Crystal	System	Theory	Remark	Result
the gas-phase reaction HfCl4 + SiH(OSiH3)3 → HfHCl3 + SiCl(OSiH3)3	second reactant: a molecular model of a hydride; surface modeled: silica	CCSD(T)//ωB97X-D3(BJ)	not checked against measurements	298 K reaction enthalpy 96.0 kJ/mol
gas-phase oxidative addition of SiH₄ to IrCl(CO)₂ to form IrH(SiH₃)Cl(CO)₂	-	ωB97M-V//ωB97X-D3(BJ)	this method missed its lab check on transition metals' reaction enthalpies	298 K reaction enthalpy -122.3 kJ/mol; Gibbs free energy of the products relative to the reactants at 100 °C and 1 bar -67.3 kJ/mol; Gibbs free energy of the products relative to the reactants at 200 °C and 1 bar -52.2 kJ/mol; Gibbs free energy of the products relative to the reactants at 300 °C and 1 bar -37.2 kJ/mol; Gibbs free energy of the products relative to the reactants at 400 °C and 1 bar -22.3 kJ/mol
gas-phase reaction SiH3(NCO) → SiH2 + HNCO	-	ωB97M-V//PBE0-D3(BJ)	not checked against measurements	ΔH_298K for the reaction 304.2 kJ/mol; Gibbs free energy of reaction at 298 K and 1 bar 262 kJ/mol; Gibbs free energy of reaction at 500 K and 1 bar 231 kJ/mol; Gibbs free energy of reaction at 700 K and 1 bar 200 kJ/mol
gas-phase reaction Al(CH3CH(CH3)O)(C2H5)2 → Al(CH3CH(CH3)O)(C2H5) + C2H5	-	CCSD(T)//PBE0-D3(BJ)	not checked against measurements	ΔH_298K of reaction 319.6 kJ/mol
the gas-phase reaction Hf(MeCp)2(CH3)2 + Si(NH2)4 → Hf(MeCp)2(CH3)(NH2) + Si(CH3)(NH2)3	second reactant: a molecular model of an amino group; surface modeled: silicon nitride	PBE0-D3(BJ)//ωB97X-D3(BJ)	not checked against measurements	298 K reaction enthalpy -34.4 kJ/mol
gas-phase reaction Se(tBu)2 → SeH(tBu) + Me2C=CH2	-	r²SCAN-D4//PBE0-D3(BJ)	not checked against measurements	ΔH_298K for the reaction 66.8 kJ/mol
gas-phase reaction cyclo[C(CH3)CH2CH2CH2CH2CH] → cyclo[C(CH3)CHCH2CH2CHCH] + H2	-	rev-vdW-DF2//PBE0-D3(BJ)	not checked against measurements	ΔH_298K of reaction 100.8 kJ/mol
gas-phase reaction Ru(PF3)5 → Ru(PF3)4 + PF3	-	r²SCAN+rVV10//PBE0-D3(BJ)	the same calculation in ωB97M-V missed its lab check	ΔH_298K of reaction 186.7 kJ/mol
ligand-exchange pathway from GeCl₄ + SiH₂I₂ to GeCl₃I + SiH₂ClI in the gas phase	-	r²SCAN-D4//ωB97X-D3(BJ)	not checked against measurements	298 K reaction enthalpy -21.1 kJ/mol
gas-phase reaction Ti(NEt2)4 + H2 → TiH(NEt2)3 + HNEt2	-	r²SCAN-D4//PBE0-D3(BJ)	not checked against measurements	ΔH_298K for the reaction 80.0 kJ/mol
gas-phase reaction MoCl5 + cyclo[NHSiH2NHSiH2] → Mo(cyclo[NSiH2NHSiH2])Cl4 + HCl	second reactant: a molecular model of a silazane ring of two Si; surface modeled: silicon nitride	PW6B95-D3(BJ)//ωB97X-D3(BJ)	not checked against measurements; a structure keeps a stray imaginary mode	298 K reaction enthalpy -47.7 kJ/mol
gas-phase reaction cyclo[C(CH3)CH2CH2CH2CH] → cyclo[C(CH3)CHCH2CHCH] + H2	-	CCSD(T)//PBE0-D3(BJ)	not checked against measurements	ΔH_298K of reaction 102.3 kJ/mol
gas-phase reaction InCp + H2O → In(OH) + CpH	-	PBE0-D3(BJ)	not checked against measurements	ΔH_298K for the reaction 73.6 kJ/mol; ΔS_rxn at 298 K and 1 bar 28 J/(mol K)
gas-phase reaction SiF3(NEtMe) → SiF3(NHMe) + C2H4	-	ωB97M-V//PBE0-D3(BJ)	not checked against measurements	ΔH_298K for the reaction 77.3 kJ/mol; Gibbs free energy of reaction at 298 K and 1 bar 27 kJ/mol; Gibbs free energy of reaction at 500 K and 1 bar -8 kJ/mol; Gibbs free energy of reaction at 700 K and 1 bar -42 kJ/mol
the gas-phase reaction cyclo[C(CH2CH3)(SiI3)CHCHCHCH] → cyclo[C(CHCH3)CHCHCHCH] + SiHI3	-	RPBE//PBE0-D3(BJ)	not checked against measurements	ΔH_298K of reaction 46.9 kJ/mol
gas-phase protolysis Cu(iPr-amd) + HCOOH → Cu(HCOO) + HiPr-amd	HiPr-amd: N,N'-diisopropylacetamidine, iPr-amd: N,N'-diisopropylacetamidinate	PBE0-D3(BJ)//ωB97X-D3(BJ)	the same calculation in ωB97M-V missed its lab check on transition metals' reaction enthalpies	298 K reaction enthalpy -22.8 kJ/mol